## fcc Cu Σ5(210)[001] STGB (Cl on a host site at the boundary), one Cl atom per 0.14 nm² of boundary, pulled along its normal at 0 K with the lateral lattice held, 30-site bicrystal 3.6 Å across at its narrowest with boundaries 12 Å apart, strain counted from the clean bicrystal's length, tension positive
RPBE results
stress along the loading direction at 0% strain: -9.6 GPa
stress along the loading direction at 3% strain: -9.0 GPa
stress along the loading direction at 6% strain: -5.9 GPa
stress along the loading direction at 9% strain: -3.4 GPa
stress along the loading direction at 12% strain: -2.9 GPa
stress along the loading direction at 15% strain: -0.3 GPa